At the r²SCAN+rVV10 level, a free-standing (111) film of 5 cation layers cut from polar orthorhombic (Pca21) ZrO2 (polar axis c, in-plane lattice relaxed, with areas as cut, with 1 × (OH⁻ added on the positive face and H⁺ added on the negative face) per 46 Å² cell) (remark: not checked against measurements) shows a mean bond length of O bound to 3 cations (at the polarization's positive face) of 2.18 Å, a mean Bader charge of O bound to 3 cations (at the polarization's positive face) of -1.32 e, a mean bond length of O bound to 4 cations (at the polarization's positive face) of 2.18 Å, a mean Bader charge of O bound to 4 cations (at the polarization's positive face) of -1.35 e, a mean bond length of OH bound to 2 cations (at the polarization's positive face) of 2.23 Å and a mean Bader charge of OH bound to 2 cations (at the polarization's positive face) of -0.70 e. At the r²SCAN+rVV10 level, a free-standing (-111) film of 8 cation layers cut from monoclinic (P21/c) HfO2 (with 4 × (O replaced by 2 F) on each face per 44 Å² cell) (remark: not checked against measurements) shows a mean bond length of O bound to 3 cations (at the surface) of 2.06 Å, a mean Bader charge of O bound to 3 cations (at the surface) of -1.25 e, a mean bond length of O bound to 4 cations (at the surface) of 2.19 Å and a mean Bader charge of O bound to 4 cations (at the surface) of -1.32 e. At the r²SCAN+rVV10 level, a free-standing Hf0.5Zr0.5O2 slab (parent phase: tetragonal P42/nmc, orientation: (101), cation layers: 5) (indexed on a 3.6 × 3.6 × 5.2 Å cell, Hf and Zr in alternate planes, with 1 × (O added as a peroxide) on each face per 45 Å² cell) (remark: not checked against measurements) shows a mean bond length of O bound to 3 cations (at the surface) of 2.17 Å, a mean Bader charge of O bound to 3 cations (at the surface) of -1.33 e, a mean bond length of O bound to 4 cations (at the surface) of 2.20 Å, a mean Bader charge of O bound to 4 cations (at the surface) of -1.34 e, a mean bond length of peroxide O bound to 1 cation (at the surface) of 2.05 Å and a mean Bader charge of peroxide O bound to 1 cation (at the surface) of -0.62 e.